Calculated properties

According to PBEsol, SnPb6S3Te4 (Cm) has a formation enthalpy of -0.40 eV/atom. At the PET-OMat-S (machine-learned potential) level, monoclinic MoVGe4 (C2/m, #12) shows a formation enthalpy of -0.13 eV/atom. According to PBEsol, tetragonal Ru5MoSi4 (P4/mmm, #123) has a formation enthalpy of -0.60 eV/atom. According to BEEF-vdW, tetragonal RhCaSi3 (I4mm, #107) has a formation enthalpy of -0.55 eV/atom. According to RPA@r²SCAN, cubic GaAuMg (F-43m, #216) has a formation enthalpy of -0.36 eV/atom. At the PBEsol level, In3Al2NSb4 (Imm2) shows a formation enthalpy of -0.10 eV/atom. According to r²SCAN+D3(BJ)-ATM+SOC, orthorhombic Au2Mo3Ta (Amm2, #38) has a formation enthalpy of 0.06 eV/atom. At the PBEsol level, monoclinic GaInAlBAs4 (Pm, #6) shows a formation enthalpy of -0.10 eV/atom. At the r²SCAN-L level, trigonal MoVN2 (P312, #149) shows a formation enthalpy of -0.85 eV/atom. At the HSE06 level, tetragonal InAgZn2Te4 (I-42m, #121) shows a formation enthalpy of -0.51 eV/atom. According to r²SCAN+D3(BJ)-ATM, rhombohedral Tl6Si5 (R-3c, #167) has a formation enthalpy of 0.52 eV/atom. According to PBEsol, tetragonal MgK2H4 (I4/mmm, #139) has a formation enthalpy of -0.29 eV/atom. According to PBEsol, MgCo3Al2 (P4/mmm) has a formation enthalpy of -0.35 eV/atom. At the HSE06 level, orthorhombic Cu3Li (Pmm2, #25) (remark: doubtful: it includes the strain energy of another functional's geometry) shows a formation enthalpy of -0.02 eV/atom. According to PBEsol, hexagonal MoTa2N3 (P-62c, #190) has a formation enthalpy of -0.98 eV/atom. At the SCAN+rVV10 level, Sc3InO4Cl2Br2 (Fmm2) (remark: doubtful: it includes the strain energy of another functional's geometry) shows a formation enthalpy of -2.85 eV/atom. According to BEEF-vdW, orthorhombic VTaBa2N6 (Amm2, #38) has a formation enthalpy of -0.79 eV/atom. At the HSE06 level, monoclinic Pd10VTa (C2/m, #12) shows a formation enthalpy of -0.47 eV/atom. According to r²SCAN+SOC, TaRh5 (P-62m) has a formation enthalpy of -0.37 eV/atom. At the SevenNet-l3i5 (machine-learned potential) level, orthorhombic RuNi3Mn2Sc2 (Fmmm, #69) shows a formation enthalpy of -0.32 eV/atom. According to PBEsol, rhombohedral Sn3Bi2Sb6 (R3m, #160) has a formation enthalpy of -0.01 eV/atom. According to PBEsol, rhombohedral RbGdO2 (R-3m, #166) has a formation enthalpy of -2.47 eV/atom. At the r2SCAN level, tetragonal ordered Ag3Ta0.5Nb0.5S4 (P-4m2, #115) shows a formation enthalpy of -0.59 eV/atom. According to HSE06, monoclinic Al7InN5As3 (Pm, #6) has a formation enthalpy of -0.60 eV/atom.